HSE06 on r²SCAN+rVV10 geometries gives Pbcn-phase HfO2 with Sc and Mo substituting 12.5% and 6.25% of the cations, respectively (stress-free, one quasi-random Hf26Sc4Mo2O64 cell) (remark: not checked against measurements) a calculated band gap (counting any defect levels) of 3.5 eV.
DD-r²SCAN gives Ir at an interstitial site in gallium arsenide (in its lowest form at each charge) a relaxation volume of the defect with charge 0 of 18.6 Å^3, a lower bound over defect orientations of the formation energy change per unit tensile biaxial strain in the (001) plane, defect charge 0 of -118 meV/%, a largest (most positive or least negative) strain derivative of the formation energy among defect orientations, (001) biaxial tension, q = 0 of -88 meV/%, a dE_f/dε for uniaxial stress ∥ [110] (ε > 0 in tension, q = 0, min. over orientations) of -74 meV/% and a highest slope of formation energy vs. tensile strain among defect orientations, uniaxial stress along [110], charge 0 of -22 meV/%.
rev-vdW-DF2 predicts that C2H5 on Ru(0001) with 3.1 Me-amd nm⁻² preadsorbed (1.59 nm² cell, Me-amd: N,N'-dimethylacetamidinate) has a nearest surface Ru distance from adsorbate C of 2.16 angstrom, a length of the longest C-H bond within the adsorbed species of 1.12 angstrom and a C–C bond length in the adsorbate of 1.52 angstrom.
PBEsol on HSE06 geometries gives a Cl–H defect pair (Cl_O–H_i) in monoclinic zirconia (charge +1, spin 1/2, on the O site with 3 Zr at a mean 2.09 Å, about C1 symmetry, nucleus: Zr with 7 O at 2.05 to 2.29 Å, 3.17 Å from the atom with the most spin) (remark: hardly checked against measurements for such a metal; this charge is never the stable one; much of the isotropic part may be the PAW potential's error; the isotropic part is numerically unsure by about 3 MHz; the orbital term is left out, and may be large; the isotropic part lacks core polarization) a ⁹¹Zr isotropic hyperfine coupling constant of 17.9 MHz.
PBEsol on rescaled r²SCAN geometries predicts that the bound P–vacancy pair, with the vacancy on the Zr site, in zirconium nitride [Fm-3m] (P next to 1 N, including the vacancy's formation, P taken from PH3 with release of H2, removed Zr referred to the pure element) (remark: not checked against measurements) has an energy of solution ΔE_sol (ZPE not included) of 6.08 eV and an impurity solution energy after r2SCAN zero-point correction of 5.91 eV.
r²SCAN+rVV10 predicts that the band of the skeletal bend at Mo bonded to four N (mixed with the skeletal bend at N bonded to two C and Mo; 2 modes per cell) at the reacting site after the step N-H* + Mo(NtBu)2(NMe2)2 → N-Mo(NtBu)2(NMe2)* + HNMe2 on β-Si3N4(0001) with NH2 and NH coverages of 6.0 and 6.0 nm⁻² (1.5 nm² cell) (remark: such values missed their lab check in r2SCAN+rVV10; the product may have lower forms; less sure, as it couples to atoms that were held) has an intensity-weighted band centre (harmonic) of 336 cm⁻¹ and a harmonic frequency ω of the deuterated analog (D for H) of 295 cm⁻¹.
HSE06 on r²SCAN geometries gives InN [P63mc] (wurtzite structure, in shear on (0001) along [2-1-10], other stresses relaxed) (remark: the same calculation in r2SCAN missed its lab check) an ideal shear strength (estimated at the r2SCAN peak strain) of 9.90 GPa.
r²SCAN+rVV10 gives a C atom (bonded to 3 H and O) of intact adsorbed SiMe3(OMe) on HfO2(-111) (monoclinic, fluorinated, F coverage 18.3 nm⁻²) (coverage 0.76 per nm²) (remark: the surface is metastable, as it has a lower form; a bond of the surface opens) a shortest C–H bond length of 1.08 angstrom, a longest C–H bond length of 1.09 angstrom, an internuclear distance of the carbon-oxygen bond of 1.47 angstrom and a height h above the top non-H atom of the adsorbate-free slab of 1.5 angstrom.
HSE06//r²SCAN+rVV10 predicts that the removal of one surface atom as GeBr(g) on Ge(110) with one H on every top Ge atom after H→Br exchange of 4.4 per nm² (1.36 nm² cell) (remark: not checked against measurements; an upper bound) has a minimum removal energy over the sites sampled, any ligands coming from the surface of 4.04 eV.
DFT-HSE06 gives polar orthorhombic (Pca21) HfO2 with Y on 3.12% of the cation sites and F on 1.56% of the anion sites (stress-free, one quasi-random Hf31YO63F cell) (remark: not checked against measurements) a calculated band gap (counting any defect levels) of 6.1 eV.
PBEsol ΔSCF on r²SCAN+rVV10 geometries predicts that a surface Ta atom (bonded to 5 N, and to Cl of the adsorbate; 0.6 Å below the adsorbate-free surface's top heavy atom) beside intact adsorbed AlMe2Cl on TaN(100) (cubic, clean, distorted) (coverage 0.65 per nm²) (remark: its lab check passed, but had no case like this; the thin slab distorts; the surface is metastable, as it has a lower form; the slab is probably too thin, so it may be 0.4 eV off) has a XPS chemical shift of Ta 4f7/2 from the substrate component of -0.14 eV.
HSE06 ΔSCF on r²SCAN+rVV10 geometries gives a B atom (in BCl2; bonded to 2 Cl, and to Ge of the surface) of reacted BCl3 (split into BCl2 (on Ge) and Cl (on Si)) on bare Si0.5Ge0.5(100) slab with surface dimers buckled in a p(2 × 2) pattern (coverage 0.82 per nm²) (remark: not checked against measurements; one random arrangement of the alloy; other products may be lower; less sure, as electrons probably drifted into a level that the hole pulls down) a B 1s chemical shift referenced to the boron atom bonded to 3 Cl in the free BCl3 molecule of -3.72 eV.
r²SCAN+rVV10//rev-vdW-DF2 predicts that I transfer to the surface (SiH2I2* → SiH2I* + I*) on the Si-terminated Mo3Si(110) slab with a preadsorbed Cl layer of 8.9 atoms nm⁻² (1.35 nm² cell) (remark: not checked against measurements; it may split as it lands; the layer rearranges into a higher form than its reference, and a lower one may exist) has a ΔE_r (each adsorbed species calculated separately) of 1.51 eV.
DFT-PBEsol gives tetragonal (P42/nmc) ZrO2 with Ca on 6.25% of the cation sites and compensating vacancies on 3.12% of the O sites (clamped to the polar phase's (001) plane at 0% biaxial strain, in its own lowest orientation, one quasi-random Zr30Ca2O62 cell) (remark: not checked against measurements; the tetragonal cell is distorted, and is tetragonal only on average) a calculated band gap (counting any defect levels) of 3.9 eV.
r²SCAN+rVV10 predicts that vacancy-compensated Al-doped Hf0.5Zr0.5O2 in the antipolar Pbca structure, 12.5% Al on cation sites, 3.12% V_O on O sites (clamped to the polar phase's (001) plane at -2% biaxial strain, in its own lowest orientation, one quasi-random Hf14Zr14Al4O62 cell) (remark: not checked against measurements) has a relative phase energy with the monoclinic film taken as zero of 38.0 meV per formula unit.
HSE06-D3(BJ)//r²SCAN+rVV10 predicts that the reaction GaCl3(N2H4)* + 3 H* (on O) → Ga vacancy holding 3 H + GaCl3(N2H4)(g) at a top Ga atom (originally bonded to 3 O) on clean β-Ga2O3(010) (1.37 nm² cell) (remark: not checked against measurements; a state may be metastable; the surface is metastable, as it has a lower form) has a desorption energy (E_des) of the etch product of 3.90 eV.
rev-vdW-DF2//r²SCAN+rVV10 predicts that Hf(NEtMe)4 adsorbed on bare MgO(100) (coverage 0.71 per nm², intact) (remark: not checked against measurements) has an energy of adsorption, negative when adsorption is favorable of -1.26 eV.
DFT-r2SCAN predicts that an O atom (bonded to 2 In and 1 Ga; 3.34 Å from the defect) at an O vacancy (charge +2; the missing O was bonded to 2 In and 1 Ga; nearest metals Ga at 2.1 Å, In at 2.5 Å, In at 2.7 Å, In at 3.1 Å and In at 3.2 Å) in amorphous InGaO_x (In/Ga = 3/1) (remark: such values missed their lab check; a learned potential made the glass) has an electric quadrupole coupling constant C_Q of the O-17 nucleus of 5.26 MHz and an EFG asymmetry parameter η of 0.35.
RPBE//r²SCAN+rVV10 gives the etch step *Al + *OH + HF(g) + HF(g) → *Al-F + HF(g) + H2O(g) (HF turning OH into H2O, with a second HF as the proton's relay) on hydroxylated α-Al2O3(1-102) with 4.1 terminal and 4.1 bridging OH per nm² (1.22 nm² cell) (remark: not checked against measurements; a higher saddle may lie on the way; a lower path may exist; the saddle covers only a later part of the step; the saddle covers only part of the step) a backward activation energy E_a,b (adsorbed products as reference) of 0.90 eV.
DFT-HSE06 gives Pt substituting for Al in aluminum nitride (charge +2, spin 1/2, about Cs symmetry, nucleus: Al with 4 N at 1.85 to 1.94 Å, 2.97 Å from the atom with the most spin, mean of 2 alike) (remark: the isotropic part lacks core polarization) a ²⁷Al isotropic hyperfine coupling constant of -5.07 MHz and an axial part b of the aluminum-27 hyperfine interaction (A∥ = A_iso + 2b) of 0.41 MHz.
ωB97M-V/SMD//B3LYP-D4 predicts that the second intermediate in the aqueous cleavage of the Si-H bond of SiH3-H by water (helped by NH3) (3 further explicit waters, etchant at 1 mol/L, associative path; at this point: with the bond broken and a new group on the center) has an IAO charge on the central Si atom of 1.02 e, an IAO charge q(H) of the leaving atom of -0.50 e and a Si-O WBO (newly formed bond) of 0.78.
DFT-r2SCAN predicts that a Ga atom (bonded to 5 O; 3.70 Å from the defect) at an O vacancy (charge 0; the missing O was bonded to 1 In and 2 Ga; nearest metals Ga at 1.6 Å, Ga at 2.1 Å, In at 2.2 Å, Ga at 3.0 Å and Ga at 3.3 Å) in amorphous InGaO_x (In/Ga = 1/5) (remark: not checked against measurements; a learned potential made the glass; with the core hole its sign may differ) has a Ga 1s BE shift (initial state only) vs. mean Ga BE of the defect-free film of 0.42 eV and an initial-state Ga 1s core-level shift (CLS) from the same atom's binding energy in the pristine structure of 0.18 eV.
r²SCAN with HSE06 band edges gives Re substituting for Cu in cuprite (cuprous oxide) (with the pure elements as reservoirs) (remark: not checked against measurements) a midgap formation energy of 2.94 eV and a lowest-formation-energy charge state at midgap of 1 e.
LAK on r²SCAN geometries predicts that an O atom (bonded to 2 In and 2 Zn; 2.77 Å from the defect) at an O vacancy holding two H (charge 0; as two H on metals; the missing O was bonded to 2 In and 2 Zn; nearest metals In at 2.0 Å, Zn at 2.1 Å, Zn at 2.2 Å, In at 2.9 Å and Ga at 3.1 Å) in a-InGaZnO (In:Ga:Zn = 1:1:4) (remark: such values missed their lab check; a learned potential made the glass) has an electric quadrupole coupling constant C_Q of the O-17 nucleus of 2.63 MHz.